Calculated properties

titanium nitride (space group No. 194), starting from the NiAs-type structure
functional: DFT-r2SCAN
electron-phonon resistivity at 300 K: 17.2 uOhm cm
expt.: TiN (Fm-3m): resistivity = 25 μΩ cm (bulk)

Zn3CdSb8 (space group No. 1)
functional: DFT-PBEsol
E_f: 0.03 eV/atom

In3NAs2 (space group P3m1), +2% biaxial strain in the (10-10) plane
functional: DFT-r2SCAN
c-axis length: 10.27 Å
density: 5.772 g/cm3
mean nearest-neighbour distance: 2.410 Å
shortest center-to-vertex distance in the In coordination polyhedron: 2.177 Å
longest center-to-vertex distance in the In coordination polyhedron: 2.684 Å
strain component in the direction normal to (10-10): -1.849 %

WMoIrRu (space group No. 47)
functional: DFT-r2SCAN
electron-phonon resistivity at 300 K: 10.9 uOhm cm

beta-arsenic telluride (space group No. 166), uniaxial [0001] strain of -4.5%, laterally clamped
functional: HISS
computed VBM–CBM gap: 0.37 eV
expt.: unstrained As2Te3 (amorphous): optical gap = 0.83 eV (298 K, Tauc gap)

Y2ZnCo3 (space group No. 166)
functional: MS1
remark: doubtful: it relaxed to a cell whose proportions differ from the given one's by over 8%
cell volume per atom: 16.7 A^3/atom

PrRuSi (space group No. 129)
functional: PET-OMat-S (machine-learned potential)
E_f: -0.75 eV/atom

SnSi3Ge4 (space group P-43m)
functional: DFT-HSE06
computed VBM–CBM gap: 0.78 eV